Relaxed structures from a DFT study of a free-standing (001) film of 10 cation layers cut from rutile (P42/mnm) TiO2; 2×2 cell, with 4 HF taken up on each face per 84 Å² cell

They can include metastable forms, forms that only their symmetry keeps from distorting, and reference structures, such as a clean host or a free molecule. Many lattices were held, and may come from another functional. Learned potentials proposed many of the starting structures, and made any amorphous part.

A film (8 F, 8 H, 80 O and 40 Ti atoms), relaxed in r2SCAN+rVV10:
136
Lattice="9.1678 0 0 0 9.1678 0 0 0 30.1" pbc="T T F"
F 8.43 0.862 6.978
F 0.726 3.707 6.978
F 3.847 5.446 6.978
F 5.31 8.29 6.978
H 1.313 1.856 7.548
H 7.842 2.712 7.548
H 5.897 6.439 7.548
H 3.258 7.296 7.548
O 1.402 1.283 8.329
O 7.754 3.285 8.329
O 5.986 5.867 8.329
O 3.17 7.869 8.329
Ti 8.939 0.096 8.538
O 5.848 1.411 8.463
O 3.307 3.158 8.463
Ti 0.216 4.471 8.538
Ti 4.355 4.68 8.538
O 1.264 5.995 8.463
O 7.891 7.741 8.463
Ti 4.8 9.055 8.538
Ti 2.465 2.226 9.733
Ti 6.69 2.341 9.733
Ti 7.049 6.81 9.732
Ti 2.106 6.925 9.733
O 3.67 0.782 9.869
O 8.193 0.954 9.897
O 0.962 3.614 9.897
O 5.486 3.786 9.869
O 8.254 5.366 9.869
O 3.609 5.538 9.897
O 5.546 8.198 9.897
O 0.902 8.37 9.869
O 5.92 1.422 11.323
O 3.235 3.146 11.323
O 1.336 6.006 11.323
O 7.819 7.73 11.323
O 1.396 1.386 11.363
O 7.76 3.182 11.363
O 5.98 5.97 11.363
O 3.176 7.766 11.363
Ti 0.065 0.015 11.466
Ti 4.649 4.599 11.466
Ti 9.092 4.556 11.466
Ti 4.508 9.14 11.466
Ti 6.883 2.236 12.726
Ti 2.276 2.335 12.726
Ti 2.299 6.82 12.726
Ti 6.86 6.919 12.726
O 3.677 0.881 12.849
O 8.242 0.878 12.83
O 0.913 3.69 12.831
O 5.478 3.687 12.849
O 3.658 5.462 12.83
O 8.261 5.465 12.849
O 0.894 8.271 12.849
O 5.497 8.274 12.831
O 1.379 1.391 14.299
O 5.964 1.391 14.307
O 3.19 3.177 14.306
O 7.775 3.177 14.299
O 1.38 5.975 14.307
O 5.963 5.975 14.299
O 3.191 7.761 14.299
O 7.774 7.761 14.306
Ti 4.557 0.008 14.411
Ti 4.599 4.56 14.41
Ti 9.141 4.592 14.411
Ti 0.015 9.143 14.41
Ti 2.28 2.28 15.691
Ti 6.873 2.286 15.691
Ti 2.289 6.87 15.691
Ti 6.864 6.864 15.691
O 3.67 0.884 15.801
O 8.256 0.886 15.795
O 0.898 3.682 15.795
O 5.484 3.684 15.801
O 3.672 5.47 15.795
O 8.254 5.468 15.801
O 0.9 8.268 15.801
O 5.482 8.266 15.795
O 1.363 1.397 17.266
O 5.969 1.397 17.254
O 3.184 3.172 17.254
O 7.79 3.171 17.267
O 1.385 5.981 17.254
O 5.947 5.981 17.266
O 3.206 7.755 17.267
O 7.768 7.755 17.254
Ti 9.142 0.043 17.374
Ti 0.01 4.527 17.374
Ti 4.558 4.626 17.374
Ti 4.593 9.111 17.374
Ti 2.361 2.246 18.635
Ti 6.791 2.324 18.635
Ti 6.945 6.83 18.635
Ti 2.207 6.908 18.635
O 3.687 0.887 18.735
O 5.466 3.682 18.735
O 8.27 5.471 18.735
O 0.882 8.266 18.735
O 8.21 0.855 18.781
O 0.943 3.714 18.781
O 3.626 5.439 18.781
O 5.527 8.298 18.781
O 1.315 1.322 20.202
O 5.962 1.496 20.23
O 3.191 3.074 20.229
O 7.838 3.247 20.202
O 5.899 5.906 20.202
O 1.378 6.079 20.23
O 7.775 7.658 20.229
O 3.254 7.831 20.202
Ti 4.758 0.052 20.368
Ti 4.395 4.517 20.368
Ti 0.174 4.636 20.368
Ti 8.979 9.101 20.368
O 8.135 0.863 21.637
Ti 2.06 2.181 21.563
Ti 7.093 2.388 21.564
O 1.017 3.706 21.637
O 3.551 5.447 21.637
Ti 6.644 6.765 21.563
Ti 2.509 6.972 21.564
O 5.601 8.29 21.637
O 3.691 0.998 21.771
O 5.461 3.571 21.772
O 8.275 5.582 21.771
O 0.877 8.155 21.772
H 3.607 0.426 22.554
H 5.545 4.143 22.554
H 8.191 5.01 22.554
H 0.961 8.727 22.554
F 1.549 1.416 23.122
F 7.604 3.155 23.122
F 6.132 6 23.122
F 3.02 7.738 23.122

A film (8 F, 8 H, 80 O and 40 Ti atoms), relaxed in r2SCAN+rVV10:
136
Lattice="9.1678 0 0 0 9.1678 0 0 0 30.2" pbc="T T F"
F 8.388 0.784 7.016
F 0.783 3.806 7.017
F 3.804 5.368 7.016
F 5.367 8.39 7.017
H 6.413 1.346 7.585
H 1.343 1.832 7.586
H 1.83 5.93 7.585
H 5.927 6.416 7.586
O 1.403 1.283 8.386
O 5.865 1.406 8.385
O 5.987 5.867 8.386
O 1.281 5.99 8.385
O 3.287 3.178 8.509
O 7.76 3.29 8.508
O 7.87 7.762 8.509
O 3.176 7.873 8.509
Ti 8.941 0.103 8.594
Ti 0.102 4.36 8.594
Ti 4.357 4.687 8.594
Ti 4.685 8.944 8.594
Ti 2.478 2.254 9.79
Ti 6.837 2.481 9.79
Ti 7.062 6.838 9.79
Ti 2.253 7.065 9.79
O 3.762 0.879 9.924
O 5.46 3.763 9.924
O 8.346 5.463 9.924
O 0.876 8.347 9.924
O 8.19 0.954 9.957
O 0.952 3.611 9.958
O 3.607 5.538 9.958
O 5.536 8.194 9.958
O 1.414 1.372 11.41
O 5.956 1.419 11.411
O 3.219 3.169 11.39
O 7.753 3.222 11.389
O 1.373 6.003 11.411
O 5.998 5.956 11.41
O 3.169 7.806 11.389
O 7.802 7.753 11.39
Ti 0.061 0.012 11.523
Ti 4.603 0.072 11.523
Ti 4.645 4.596 11.523
Ti 0.019 4.656 11.523
Ti 2.262 2.326 12.783
Ti 6.918 2.274 12.784
Ti 2.335 6.858 12.784
Ti 6.846 6.91 12.784
O 3.688 0.896 12.908
O 8.266 0.904 12.888
O 0.904 3.685 12.888
O 5.478 3.69 12.908
O 3.682 5.488 12.888
O 8.272 5.48 12.908
O 0.894 8.274 12.908
O 5.488 8.269 12.888
O 1.389 1.395 14.36
O 5.974 1.395 14.36
O 3.191 3.19 14.362
O 7.776 3.189 14.361
O 1.391 5.979 14.36
O 5.973 5.978 14.36
O 3.192 7.773 14.361
O 7.774 7.774 14.362
Ti 4.555 0.013 14.469
Ti 4.601 4.564 14.469
Ti 9.139 4.597 14.469
Ti 0.017 9.148 14.469
Ti 2.289 2.295 15.749
Ti 6.861 2.275 15.749
Ti 2.277 6.859 15.75
Ti 6.873 6.879 15.749
O 3.678 0.894 15.86
O 8.262 0.895 15.854
O 0.903 3.689 15.853
O 5.487 3.69 15.86
O 3.679 5.479 15.854
O 8.262 5.478 15.86
O 0.903 8.273 15.86
O 5.486 8.273 15.853
O 1.37 1.405 17.326
O 5.976 1.404 17.312
O 3.19 3.18 17.313
O 7.796 3.178 17.328
O 1.392 5.988 17.312
O 5.954 5.989 17.326
O 3.212 7.762 17.328
O 7.774 7.764 17.313
Ti 9.153 0.052 17.434
Ti 0.008 4.525 17.433
Ti 4.569 4.636 17.434
Ti 4.592 9.109 17.433
Ti 2.37 2.254 18.694
Ti 6.799 2.331 18.695
Ti 6.953 6.838 18.694
Ti 2.215 6.915 18.695
O 3.694 0.895 18.795
O 8.216 0.862 18.841
O 0.95 3.722 18.84
O 5.473 3.689 18.795
O 3.632 5.446 18.841
O 8.278 5.479 18.795
O 0.889 8.273 18.795
O 5.534 8.306 18.84
O 1.322 1.329 20.262
O 5.969 1.504 20.29
O 3.198 3.081 20.29
O 7.844 3.255 20.262
O 5.905 5.913 20.262
O 1.385 6.088 20.29
O 7.782 7.665 20.29
O 3.261 7.839 20.262
Ti 4.765 0.06 20.427
Ti 4.402 4.525 20.428
Ti 0.181 4.644 20.427
Ti 8.986 9.109 20.428
Ti 2.066 2.188 21.624
Ti 7.1 2.397 21.625
Ti 6.65 6.772 21.624
Ti 2.516 6.981 21.625
O 8.142 0.871 21.698
O 1.024 3.714 21.697
O 3.559 5.455 21.698
O 5.608 8.298 21.697
O 3.697 1.004 21.831
O 5.468 3.58 21.832
O 8.281 5.588 21.831
O 0.885 8.164 21.832
H 3.613 0.432 22.613
H 5.552 4.15 22.615
H 8.196 5.016 22.613
H 0.968 8.734 22.615
F 1.555 1.425 23.184
F 7.611 3.162 23.183
F 6.139 6.009 23.184
F 3.027 7.746 23.183

A film (8 F, 8 H, 80 O and 40 Ti atoms), relaxed in r2SCAN+rVV10:
136
Lattice="9.1678 0 0 0 9.1678 0 0 0 30.6" pbc="T T F"
F 8.44 0.864 6.992
F 0.732 3.715 6.994
F 3.855 5.449 6.991
F 5.315 8.298 6.993
H 1.321 1.862 7.565
H 7.849 2.719 7.564
H 5.905 6.446 7.565
H 3.264 7.302 7.566
O 1.409 1.289 8.346
O 7.762 3.29 8.346
O 5.993 5.873 8.346
O 3.177 7.874 8.347
O 5.856 1.416 8.481
O 3.315 3.164 8.481
O 1.273 6 8.482
O 7.899 7.747 8.48
Ti 8.948 0.101 8.553
Ti 0.224 4.478 8.555
Ti 4.363 4.686 8.552
Ti 4.807 9.061 8.555
Ti 6.699 2.346 9.75
Ti 2.473 2.233 9.751
Ti 7.057 6.817 9.75
Ti 2.114 6.93 9.752
O 3.676 0.788 9.887
O 8.201 0.959 9.914
O 0.97 3.62 9.914
O 5.494 3.792 9.886
O 8.261 5.372 9.887
O 3.618 5.543 9.914
O 5.553 8.203 9.914
O 0.91 8.376 9.886
O 5.928 1.427 11.34
O 3.242 3.152 11.34
O 1.344 6.012 11.342
O 7.826 7.736 11.34
O 1.402 1.393 11.381
O 7.767 3.187 11.381
O 5.986 5.976 11.38
O 3.183 7.771 11.382
Ti 0.071 0.023 11.48
Ti 4.658 4.603 11.478
Ti 9.097 4.561 11.484
Ti 4.514 9.144 11.483
Ti 6.889 2.239 12.744
Ti 2.28 2.342 12.746
Ti 2.305 6.825 12.747
Ti 6.864 6.924 12.744
O 8.25 0.884 12.848
O 0.92 3.696 12.849
O 3.667 5.467 12.849
O 5.504 8.279 12.848
O 3.684 0.887 12.866
O 5.485 3.694 12.865
O 8.268 5.471 12.866
O 0.902 8.278 12.866
O 1.387 1.397 14.317
O 5.971 1.398 14.324
O 3.198 3.183 14.324
O 7.782 3.183 14.317
O 1.387 5.981 14.326
O 5.972 5.981 14.318
O 3.196 7.766 14.319
O 7.783 7.767 14.324
Ti 4.558 0.014 14.428
Ti 4.603 4.569 14.418
Ti 9.147 4.602 14.431
Ti 0.03 9.144 14.424
Ti 2.285 2.289 15.713
Ti 6.886 2.288 15.707
Ti 2.298 6.871 15.718
Ti 6.874 6.874 15.71
O 3.676 0.891 15.817
O 8.265 0.89 15.812
O 0.905 3.689 15.812
O 5.489 3.691 15.82
O 3.681 5.476 15.808
O 8.26 5.475 15.819
O 0.908 8.274 15.82
O 5.49 8.271 15.809
O 1.372 1.407 17.286
O 5.98 1.398 17.269
O 3.19 3.184 17.27
O 7.8 3.173 17.281
O 1.394 5.986 17.277
O 5.955 5.988 17.285
O 3.212 7.757 17.286
O 7.777 7.761 17.277
Ti 9.153 0.058 17.386
Ti 0.016 4.531 17.4
Ti 4.582 4.616 17.371
Ti 4.601 9.111 17.39
O 3.694 0.898 18.742
Ti 2.376 2.261 18.663
Ti 6.796 2.325 18.65
O 5.478 3.69 18.739
Ti 6.949 6.838 18.656
Ti 2.209 6.919 18.666
O 8.227 0.86 18.801
O 0.945 3.717 18.802
O 3.637 5.443 18.803
O 8.269 5.472 18.754
O 0.891 8.277 18.758
O 5.533 8.295 18.792
O 1.335 1.331 20.221
O 5.973 1.485 20.229
O 3.205 3.092 20.25
O 7.84 3.245 20.225
O 5.907 5.911 20.24
O 1.371 6.079 20.243
O 3.259 7.837 20.216
O 7.799 7.661 20.257
Ti 4.748 0.056 20.382
Ti 0.177 4.644 20.395
Ti 4.39 4.576 20.355
Ti 9.005 9.104 20.376
O 8.157 0.883 21.644
Ti 2.078 2.194 21.585
Ti 7.093 2.37 21.57
F 5.488 3.582 21.642
Ti 6.669 6.785 21.598
Ti 2.519 6.984 21.606
O 5.631 8.319 21.63
O 1.024 3.713 21.659
O 3.556 5.454 21.666
O 3.705 1.012 21.795
O 8.255 5.559 21.807
O 0.905 8.178 21.81
H 3.571 0.379 22.532
H 8.151 4.986 22.586
H 0.98 8.753 22.591
F 1.551 1.432 23.139
F 7.524 3.137 23.14
F 6.187 6.267 23.249
O 3.132 7.762 23.168
H 3.902 7.38 23.609

A film (8 F, 8 H, 80 O and 40 Ti atoms), relaxed in r2SCAN+rVV10:
136
Lattice="9.1678 0 0 0 9.1678 0 0 0 30.2" pbc="T T F"
F 3.809 0.714 6.997
F 5.366 3.769 7.018
F 8.297 5.378 7.022
F 0.881 8.453 7.019
H 1.82 1.37 7.578
H 5.937 1.875 7.56
H 6.459 5.874 7.582
H 2.678 7.837 7.574
O 6.002 1.314 8.352
O 1.278 1.421 8.382
O 5.88 5.975 8.359
O 3.256 7.751 8.353
O 7.924 3.19 8.51
O 3.163 3.308 8.511
O 1.405 5.814 8.516
O 7.765 7.878 8.492
Ti 4.433 0.144 8.604
Ti 4.684 4.363 8.586
Ti 8.998 4.762 8.561
Ti 0.106 8.946 8.586
Ti 7.099 2.298 9.766
Ti 2.231 2.485 9.785
Ti 2.305 6.66 9.771
Ti 6.853 7.037 9.766
O 8.355 0.878 9.912
O 3.621 0.952 9.937
O 5.537 3.605 9.943
O 3.79 5.492 9.915
O 8.195 5.55 9.941
O 0.97 8.199 9.939
O 5.413 8.302 9.876
O 0.847 3.709 9.96
O 5.996 1.345 11.394
O 1.391 1.403 11.41
O 3.174 3.227 11.381
O 7.787 3.172 11.389
O 1.424 5.941 11.38
O 5.971 5.996 11.401
O 3.214 7.767 11.409
O 7.742 7.814 11.363
Ti 0.017 0.079 11.513
Ti 0.032 4.537 11.526
Ti 4.597 4.656 11.514
Ti 4.597 9.136 11.525
Ti 2.343 2.28 12.776
Ti 6.802 2.26 12.767
Ti 2.296 6.927 12.771
Ti 6.911 6.868 12.763
O 3.692 0.908 12.878
O 8.28 0.901 12.896
O 0.893 3.684 12.902
O 5.487 3.679 12.879
O 3.692 5.479 12.897
O 8.275 5.495 12.885
O 0.89 8.252 12.877
O 5.481 8.265 12.902
O 1.402 1.384 14.348
O 5.984 5.972 14.349
O 3.187 7.777 14.35
O 5.98 1.388 14.351
O 3.194 3.188 14.353
O 7.772 3.196 14.357
O 1.392 5.973 14.359
O 7.776 7.777 14.351
Ti 4.597 4.581 14.458
Ti 9.151 4.599 14.462
Ti 4.606 9.142 14.478
Ti 9.164 9.152 14.461
Ti 2.276 2.278 15.726
Ti 6.904 2.308 15.737
Ti 2.283 6.862 15.74
Ti 6.881 6.857 15.741
O 8.273 0.898 15.844
O 0.899 3.681 15.85
O 3.691 5.483 15.844
O 5.483 8.262 15.846
O 3.691 0.902 15.853
O 5.48 3.676 15.851
O 8.269 5.489 15.851
O 0.899 8.264 15.851
O 1.398 1.391 17.299
O 5.985 1.378 17.324
O 3.184 3.201 17.318
O 7.774 3.185 17.305
O 1.399 5.966 17.319
O 5.985 5.979 17.301
O 3.185 7.775 17.305
O 7.771 7.789 17.317
Ti 4.576 0.061 17.433
Ti 0.073 4.559 17.44
Ti 4.546 4.563 17.421
Ti 9.14 9.151 17.431
Ti 2.277 2.265 18.677
Ti 6.857 2.353 18.687
Ti 6.85 6.847 18.679
Ti 2.286 6.947 18.686
O 3.662 0.894 18.797
O 8.31 0.938 18.837
O 0.879 3.638 18.809
O 5.491 3.689 18.788
O 3.708 5.516 18.815
O 8.258 5.468 18.812
O 5.454 8.236 18.823
O 0.91 8.285 18.799
O 6.031 6.005 20.238
O 5.918 1.315 20.259
O 1.467 1.431 20.323
O 3.255 3.247 20.259
O 7.687 3.174 20.287
O 1.334 5.903 20.257
O 3.094 7.778 20.284
O 7.849 7.845 20.26
Ti 0.027 0.165 20.432
Ti 8.941 4.591 20.436
Ti 4.649 4.781 20.409
Ti 4.573 8.949 20.434
Ti 6.775 2.071 21.615
Ti 2.446 2.441 21.595
Ti 2.193 6.652 21.615
Ti 7.05 7.057 21.645
O 8.289 1.01 21.707
O 8.111 5.48 21.695
O 3.714 5.599 21.686
O 5.468 8.098 21.689
O 3.627 0.882 21.845
O 0.879 3.612 21.847
O 5.601 3.709 21.815
O 1.007 8.271 21.839
H 4.201 0.965 22.626
H 5.059 3.665 22.618
H 0.941 4.17 22.641
H 0.432 8.179 22.619
F 6.001 1.574 23.18
F 3.07 3.009 23.203
F 1.507 6.06 23.182
F 7.754 7.683 23.177

A film (8 F, 8 H, 80 O and 40 Ti atoms), relaxed in r2SCAN+rVV10:
136
Lattice="9.1678 0 0 0 9.1678 0 0 0 30.3" pbc="T T F"
F 3.768 0.783 7.013
F 5.377 3.715 7.019
F 8.451 5.467 7.016
F 0.72 8.388 6.992
H 1.873 1.358 7.553
H 5.874 1.876 7.581
H 1.372 6.403 7.577
H 7.837 7.262 7.568
O 1.312 1.419 8.346
O 7.751 7.841 8.346
O 5.972 1.298 8.358
O 1.42 5.862 8.38
O 7.875 3.181 8.49
O 3.189 3.342 8.505
O 5.813 5.992 8.511
O 3.305 7.748 8.509
Ti 4.36 0.1 8.581
Ti 4.761 4.417 8.557
Ti 8.945 4.691 8.581
Ti 0.147 9.015 8.596
Ti 7.035 2.271 9.767
Ti 2.298 2.517 9.761
Ti 2.486 6.815 9.786
Ti 6.66 6.893 9.765
O 8.303 0.829 9.868
O 3.602 0.954 9.939
O 5.549 3.615 9.939
O 0.876 3.771 9.908
O 8.197 5.554 9.934
O 0.952 8.208 9.932
O 5.49 8.374 9.91
O 3.709 5.432 9.957
O 1.347 1.416 11.391
O 5.994 1.385 11.396
O 3.175 3.207 11.383
O 7.812 3.155 11.361
O 1.398 5.975 11.407
O 5.942 6.01 11.374
O 3.222 7.757 11.381
O 7.768 7.801 11.401
Ti 4.649 0.01 11.509
Ti 9.137 0.028 11.509
Ti 0.07 4.594 11.508
Ti 4.551 4.618 11.521
Ti 2.271 2.231 12.761
Ti 6.855 2.324 12.767
Ti 2.273 6.912 12.776
Ti 6.931 6.889 12.765
O 3.68 0.906 12.873
O 8.267 0.897 12.895
O 0.899 3.696 12.89
O 5.495 3.691 12.878
O 3.684 5.48 12.897
O 8.249 5.474 12.871
O 0.905 8.28 12.874
O 5.477 8.274 12.891
O 1.391 1.394 14.344
O 5.976 1.395 14.343
O 3.193 3.192 14.35
O 7.776 3.19 14.348
O 1.382 5.989 14.345
O 5.973 5.978 14.35
O 3.182 7.783 14.349
O 7.777 7.774 14.341
Ti 9.159 0.002 14.443
Ti 4.579 0.009 14.454
Ti 4.569 4.573 14.463
Ti 9.157 4.592 14.452
Ti 2.293 2.299 15.738
Ti 6.858 2.312 15.738
Ti 2.299 6.867 15.741
Ti 6.847 6.857 15.728
O 3.685 0.908 15.842
O 8.273 0.899 15.841
O 0.898 3.689 15.834
O 5.484 3.681 15.846
O 3.682 5.49 15.84
O 8.265 5.487 15.842
O 0.89 8.275 15.848
O 5.478 8.269 15.836
O 1.403 1.404 17.306
O 5.991 1.371 17.308
O 3.19 3.211 17.304
O 7.777 3.179 17.297
O 1.389 5.976 17.308
O 5.98 5.98 17.29
O 3.173 7.784 17.296
O 7.771 7.792 17.315
Ti 4.61 0.012 17.419
Ti 0.031 4.593 17.415
Ti 9.126 9.143 17.366
Ti 4.568 4.583 17.454
Ti 2.328 2.254 18.673
Ti 6.869 2.338 18.685
Ti 6.889 6.805 18.689
Ti 2.337 6.879 18.688
O 3.675 0.897 18.782
O 8.31 0.921 18.831
O 0.878 3.653 18.811
O 5.506 3.692 18.787
O 3.705 5.531 18.797
O 8.258 5.472 18.777
O 5.446 8.229 18.812
O 0.897 8.295 18.816
O 5.9 1.339 20.233
O 1.336 5.908 20.234
O 7.821 7.843 20.244
Ti 0.143 0.123 20.278
O 1.48 1.402 20.282
O 7.744 3.129 20.262
O 3.252 3.264 20.266
O 6.072 5.979 20.262
O 3.095 7.779 20.265
Ti 9.118 4.407 20.406
Ti 4.537 8.99 20.41
Ti 4.679 4.664 20.531
Ti 6.637 2.203 21.61
Ti 2.38 2.509 21.643
Ti 2.204 6.639 21.609
Ti 6.958 7.081 21.583
O 0.883 3.593 21.676
O 5.595 3.691 21.731
O 3.703 5.62 21.718
O 5.45 8.142 21.688
O 3.599 0.898 21.798
O 8.293 1.024 21.773
O 8.146 5.467 21.823
O 1.003 8.292 21.776
H 8.127 0.456 22.543
H 0.408 8.095 22.521
H 4.111 0.934 22.622
H 8.732 5.544 22.595
F 7.807 7.749 23.086
F 6.133 1.443 23.169
F 1.37 6.169 23.152
F 2.907 2.847 23.308

A film (8 F, 8 H, 80 O and 40 Ti atoms), relaxed in r2SCAN+rVV10:
136
Lattice="9.1678 0 0 0 9.1678 0 0 0 30.5" pbc="T T F"
F 8.645 5.169 7.022
F 5.285 3.669 7.187
F 0.845 8.431 7.164
F 3.718 0.928 7.252
H 5.915 1.863 7.745
H 1.359 6.406 7.716
H 1.846 1.246 7.8
H 3.371 2.699 7.822
O 5.996 1.276 8.517
O 1.399 5.898 8.542
O 1.276 1.413 8.57
O 3.173 3.291 8.568
O 5.847 5.995 8.619
O 7.773 7.883 8.605
O 7.864 3.177 8.664
Ti 4.819 4.499 8.734
Ti 8.964 4.663 8.698
O 3.318 7.746 8.652
Ti 0.089 8.931 8.726
Ti 4.385 0.083 8.759
Ti 6.803 6.966 9.81
Ti 7.05 2.247 9.936
Ti 2.471 6.832 9.929
O 3.622 0.947 10.094
O 8.333 0.87 10.075
Ti 2.177 2.428 10.068
O 5.554 3.632 10.106
O 0.896 3.768 10.054
O 3.681 5.388 10.077
O 8.203 5.542 10.07
O 0.951 8.193 10.105
O 5.488 8.363 10.078
O 1.377 1.434 11.517
O 3.169 3.19 11.529
O 7.811 3.172 11.531
O 5.934 5.999 11.542
O 3.234 7.743 11.529
O 5.996 1.383 11.561
O 1.4 5.97 11.557
O 7.773 7.799 11.552
Ti 9.123 9.166 11.641
Ti 4.668 0 11.654
Ti 0.039 4.622 11.665
Ti 4.584 4.637 11.656
Ti 6.859 2.332 12.927
Ti 2.283 6.903 12.922
Ti 6.883 6.86 12.891
O 3.676 0.898 13.027
O 8.285 0.898 13.044
Ti 2.326 2.26 12.984
O 0.894 3.697 13.034
O 5.486 3.681 13.031
O 3.679 5.469 13.048
O 8.254 5.485 13.031
O 0.922 8.285 13.032
O 5.485 8.273 13.051
O 1.397 1.397 14.501
O 5.982 1.389 14.499
O 3.189 3.185 14.498
O 7.778 3.19 14.503
O 1.386 5.985 14.498
O 5.975 5.974 14.499
O 3.192 7.777 14.503
O 7.782 7.776 14.496
Ti 4.585 -0.001 14.612
Ti 0.01 4.577 14.601
Ti 4.573 4.585 14.612
Ti 9.151 9.158 14.57
Ti 2.281 2.27 15.926
Ti 6.863 2.304 15.891
Ti 2.293 6.873 15.891
Ti 6.879 6.856 15.873
O 3.69 0.906 15.996
O 8.281 0.899 15.994
O 0.905 3.686 15.989
O 5.482 3.676 15.995
O 3.682 5.483 15.992
O 8.269 5.483 15.992
O 0.898 8.275 16
O 5.481 8.264 15.992
O 5.984 5.975 17.442
O 3.179 7.78 17.449
O 1.41 1.404 17.462
O 5.995 1.367 17.461
O 3.193 3.205 17.461
O 7.778 3.178 17.45
O 1.391 5.975 17.461
O 7.774 7.787 17.465
Ti 9.124 9.139 17.507
Ti 4.621 0 17.573
Ti 0.034 4.59 17.569
Ti 4.575 4.58 17.598
Ti 2.348 2.256 18.846
Ti 6.872 2.335 18.838
Ti 6.884 6.795 18.84
Ti 2.342 6.872 18.839
O 3.679 0.892 18.936
O 5.507 3.687 18.939
O 3.708 5.525 18.948
O 8.263 5.469 18.931
O 8.314 0.918 18.98
O 0.88 3.65 18.963
O 5.452 8.225 18.966
O 0.902 8.294 18.966
Ti 0.145 0.115 20.422
O 5.905 1.333 20.385
O 1.484 1.4 20.44
O 7.748 3.127 20.414
O 3.251 3.256 20.422
O 1.338 5.907 20.386
O 6.076 5.975 20.414
O 3.1 7.775 20.418
O 7.825 7.84 20.397
Ti 9.12 4.405 20.555
Ti 4.539 8.987 20.568
Ti 4.682 4.66 20.68
Ti 6.964 7.079 21.737
Ti 6.642 2.198 21.762
Ti 2.373 2.502 21.803
O 0.887 3.596 21.829
Ti 2.207 6.636 21.761
O 5.453 8.136 21.843
O 8.297 1.023 21.923
O 5.596 3.685 21.881
O 3.704 5.613 21.868
O 1.007 8.29 21.926
O 3.607 0.897 21.953
O 8.149 5.464 21.977
H 8.136 0.457 22.696
H 8.735 5.539 22.75
H 0.416 8.096 22.673
H 4.118 0.933 22.778
F 7.811 7.746 23.24
F 6.137 1.442 23.322
F 1.379 6.171 23.308
F 2.88 2.819 23.478
